Task: estimate the ωB97M-V//ωB97X-D3(BJ) result for gaseous Rh(OH)⁺ (quartet, cation of: hydroxorhodium) (remark: the doublet is spin-contaminated, so the true gap may differ much; a ground state's spin is unsure).
Answer: relative electronic energy of the doublet state (quartet = 0) 0.03 eV

Q: What does LAK on r2SCAN geometries give for an O atom (bonded to 2 In and 2 Zn; 3.54 Å from the defect) at interstitial H (charge -1; as a hydroxyl; nearest metals Zn at 2.6 Å, In at 2.6 Å, In at 2.7 Å, Ga at 3.0 Å and Ga at 3.1 Å) in a-In–Ga–Zn–O with cation ratio In:Ga:Zn = 1:3:2 (remark: such values missed their lab check; a learned potential made the glass; metals trap two of the electrons, and in HSE06 such forms are almost never as stable as charge +1)?
A: The electric quadrupole coupling constant C_Q of the O-17 nucleus is 2.49 MHz.

Q: What does r2SCAN meta-GGA give for hexagonal Li2CuAs (space group P63/mmc, no. 194) (r2SCAN lattice parameters and atomic positions)?
A: The ⟨v_F⟩ is 5.79 ×10⁵ m/s.

Q: What does optB88-vdW//r2SCAN+rVV10 give for the reaction [C6H5O]* + MoO2Cl2 → Cl* + [C6H5O]MoO2Cl at a full inhibitor layer of phenol (bound by phenol + OH* → C6H5O* + H2O; 3.6 per nm²) on a-Al2O3 with an OH site density of 7.2 sites/nm² (lateral cell area: 1.11 nm²) (remark: not checked against measurements; one patch of a glass that a learned potential made; the slab has a lower form)?
A: The overall reaction energy, separated reactants to separated products is 0.68 eV.

Task: estimate the r2SCAN on PBEsol geometries result for interstitial Cl at the 1/2⟨111⟩ edge dislocation in Mo (space group Im-3m) (Burgers vector 1/2⟨111⟩, line along ⟨112⟩, glide plane (110), one defect per 7.7 Å of line) (remark: this method missed its lab check in other metals).
Answer: E_b to the dislocation, positive if attractive 4.93 eV

Task: estimate the rev-vdW-DF2 result for Al(N(CH3)2)3Cl adsorbed on Al-terminated θ-CuAl2(001) (remark: this method missed its lab check).
Answer: formation energy w.r.t. Al(s) + CH4(g) + NH3(g) + HCl(g) + H2(g) 0.32 eV

Q: What does ωB97M-V//r2SCAN+rVV10 give for Ge2H6 adsorbed on amorphous Si3N4 surface with 4.3 NH2 nm⁻² and 4.3 NH nm⁻² (lateral cell area: 1.16 nm²) (remark: not checked against measurements; one patch of a glass that a learned potential made; the slab has a lower form)?
A: The molecular adsorption energy, E(surface + molecule) − E(surface) − E(molecule) is -0.57 eV.

Task: estimate the PBEsol + Landauer transport result for the C54 TiSi2(001) / 7 atomic planes of N-terminated rock-salt TiN(111) / C54 TiSi2(001) junction (listed from the bottom up, matched at 3:7:3 surface cells, strained by up to 3%, each crystal's close-packed rows turned from the last one's by 18° then 18°, with a the shortest axis and c the longest) (remark: the same calculation in r2SCAN missed its lab check on sharp joins of pure metals; an idealized interface).
Answer: area-specific resistance 2.85 fΩ m², average electron reflection coefficient 60.7 % and Landauer G/A 0.2129 ×10¹⁵ S/m²